Calculated properties

Within DFT (PBEsol), a (11-20)-oriented BAlNP surface (R3m) (9.5 Å thick) is found to have a surface energy per unit area of 1.6 J/m2. Within optB88-vdW, a (110)-oriented tetragonal LaC2 surface (16.5 Å thick) is found to have an average DOS within approximately ±0.2 eV of the Fermi level of 0.338 states/eV per atom.